{"compound": "beta-MgCl2", "space_group": "P-3m1", "system": "sheet, 4 layers", "method": "PBE+D3(BJ)", "⟨dNN⟩ [Å]": 2.501, "thickness t measured between outermost atomic centres [Å]": 20.29, "average interlayer spacing [Å]": 5.842}
{"compound": "potassium molybdenum telluride (KMo3Te3)", "space_group": "P63/m, No. 176", "system": "(0001) face, slab thickness = 11.4 Å", "method": "PBEsol", "⟨dNN⟩ [Å]": 2.803, "distance between the top and bottom atomic planes of the slab [Å]": 9.348, "min. internuclear distance [Å]": 2.439}
{"compound": "tetragonal SrTiO3", "space_group": "I4/mcm", "method": "PBEsol", "lattice constant a [Å]": 5.487, "lattice parameter c [Å]": 7.809, "mass density [g/cc]": 5.184, "⟨dNN⟩ [Å]": 2.084, "min. internuclear distance [Å]": 1.949, "measured": "a = 5.51, c = 7.798 Å (tetragonal, below 105 K); SrTiO3 (phase not stated): density 5.11 g/cm³ (single crystal, cubic m3m)"}
{"compound": "magnesium zinc oxide (MgZn2O3)", "space_group": "P3m1, No. 156", "system": "point defect Y_Mg (site 1 of 2), substituted fraction x = 1/6", "method": "WC", "remark": "doubtful: it includes the strain energy of another functional's geometry", "substitution energy [eV]": -0.6}
{"compound": "SnSi4C5", "space_group": "R3m, No. 160", "method": "MACE-MPA-0 (machine-learned potential)", "elastic stiffness c44 [GPa]": 100.6}
{"compound": "Al2CO", "space_group": "P-6m2", "system": "(11-20) surface, 5.2 Å film", "method": "PBE", "VBM depth below vacuum [eV]": 4.8}
{"compound": "Na2Cs2PBr", "space_group": "P4mm, No. 99", "method": "PBE", "bulk modulus K [GPa]": 12}
{"compound": "SnGeSeTe", "space_group": "R3m, No. 160", "system": "neutral point defect V_Sn, 28-site supercell", "method": "r²SCAN", "remark": "doubtful: the result may have an error that comes from the set-up or the analysis", "average outward movement of the atoms coordinating the defect site [Å]": 0.221}
{"compound": "tin germanide (SnGe)", "space_group": "P63mc, No. 186", "method": "r²SCAN", "electronic DOS in a window of about ±0.2 eV centered on the Fermi energy [states/eV per atom]": 0.018}
{"compound": "Si3C2Ge(110)", "space_group": "C2221, No. 20", "system": "slab thickness = 4.5 Å", "method": "HSE03", "remark": "doubtful: the step to a band edge, which was taken from another method's bands, may not hold here", "conduction band minimum below the vacuum level [eV]": 4.2}
{"compound": "intermetallic TaRu3", "space_group": "Pm-3m, No. 221", "system": "neutral point defect V_Ta, 32-site supercell", "method": "WC", "electronic DOS in a window of about ±0.4 eV centered on the Fermi energy [states/eV per atom]": 1.163}
{"compound": "HfSiO4", "space_group": "Cmmm", "system": "(010) surface, 13.1 Å film", "method": "PBE", "conduction band minimum below the vacuum level [eV]": 5.4}
{"compound": "magnesium zinc telluride (MgZnTe2)", "space_group": "R3m, No. 160", "method": "PBEsol", "volume per atom [Å^3/atom]": 31}
{"compound": "Mg2ZnSiO5", "space_group": "Cmme", "method": "SevenNet-l3i5 (machine-learned potential)", "bulk modulus K [GPa]": 143}
{"compound": "TiCrB4", "space_group": "P6/mmm", "system": "Hf substituting for Ti, 1 in 4", "method": "SCAN", "electronic DOS in a window of about ±0.4 eV centered on the Fermi energy [states/eV per atom]": 0.302, "spin polarisation of the electronic states near the Fermi level [%]": 59.29, "total magnetic moment per cell [μB]": 8.27, "largest on-site spin moment [μB]": 2.331}
{"compound": "AlB2-type CrB2", "method": "optB86b-vdW", "net magnetic moment μ [μB/atom]": 0.2}
{"compound": "calcium magnesium silicide (CaMgSi)", "space_group": "Pnma, No. 62", "system": "neutral point defect Mg_Ca, 24-atom host supercell, chemical potentials taken from the elemental phases", "method": "r²SCAN", "remark": "doubtful: it includes the strain energy of another functional's geometry", "E_f [eV]": 1.2}
{"compound": "TaNbCN", "space_group": "R3m", "system": "neutral N vacancy, 28-atom cell", "method": "PBEsol", "average outward movement of the atoms coordinating the defect site [Å]": -0.003, "largest displacement magnitude among host-lattice atoms [Å]": 0.060}
{"compound": "In3NPAs(010)", "space_group": "Cm, No. 8", "system": "slab thickness = 6.1 Å", "method": "r²SCAN", "VBM depth below vacuum [eV]": 5.2}
{"compound": "potassium thallium chloride (KTlCl2)", "space_group": "P-3m1, No. 164", "system": "(10-10) face, slab thickness = 3.7 Å", "method": "PBE+D4", "conduction band minimum below the vacuum level [eV]": 2.4}
{"compound": "palladium nickel germanide (PdNiGe)", "space_group": "P3m1, No. 156", "system": "(11-20) face, slab thickness = 6.1 Å", "method": "PBE", "electronic DOS in a window of about ±0.2 eV centered on the Fermi energy [states/eV per atom]": 0.598}
{"compound": "AlGaNAs", "space_group": "P3m1, No. 156", "system": "point defect Mg_Ga (3-fold site), 12.5% Mg-doped", "method": "PBE", "lattice constant a [Å]": 3.591, "lattice parameter c [Å]": 12.11, "⟨dNN⟩ (dopant site, 3-fold coordination) [Å]": 2.216, "volume change per atom [%]": 0.018}
{"compound": "W4Ge3Si5", "space_group": "Pm, No. 6", "method": "PBEsol", "electronic DOS in a window of about ±0.4 eV centered on the Fermi energy [states/eV per atom]": 0.180}
{"compound": "CdHgS2", "space_group": "R3m", "system": "(11-20) surface, 8.3 Å film", "method": "PBEsol", "computed energy gap [eV]": 1.1}
{"compound": "Li4ICl3", "space_group": "Pm-3m, No. 221", "method": "PBE", "max. Γ phonon freq. (computed cell) [cm^-1]": 361.1}
{"compound": "NiClI", "space_group": "R3m, No. 160", "system": "two-dimensional (2D) nanosheet, 2 monolayers", "method": "HSE03", "net magnetic moment μ [μB/atom]": 0.7}
{"compound": "titanium tantalum niobium carbide (Ti3Ta2Nb3C4)", "space_group": "P3m1, No. 156", "method": "MS2", "remark": "doubtful: the average over energy may be far from the value at the Fermi level itself, and can even change the other way", "electronic DOS in a window of about ±0.4 eV centered on the Fermi energy [states/eV per atom]": 0.665}
{"compound": "lead iodide (PbI2)", "system": "two-dimensional (2D) nanosheet", "method": "HSE06", "conduction band minimum below the vacuum level [eV]": 3.6}
{"compound": "Cs2ClI", "space_group": "P4/mmm, No. 123", "method": "PET-OMAD-S (machine-learned potential)", "volume per atom [Å^3/atom]": 49}
{"compound": "sodium sulfide (Na2S)", "space_group": "Fm-3m, No. 225", "system": "(110) face, slab thickness = 11.3 Å", "method": "PBE", "VBM depth below vacuum [eV]": 4.6}
{"compound": "As4S3Se3", "space_group": "Cm, No. 8", "system": "two-dimensional (2D) nanosheet, 2 monolayers", "method": "MACE-MPA-0+D3(BJ) (machine-learned potential)", "cleavage energy [J/m2]": 0.3}
{"compound": "niobium vanadium tin oxide (NbVSn2O8)", "space_group": "Immm, No. 71", "method": "LAK", "largest on-site spin moment [μB]": 1.826}